Simulation summary

Ni2InSb (P2_1) | PBE | unit cell dimension a 5.157 Å | lattice parameter b 5.069 Å | unit-cell parameter c 5.304 Å | theoretical density 8.546 g cm⁻³ | nearest-neighbor distance averaged over all atoms 2.600 Å | β angle of the conventional unit cell 97.13 deg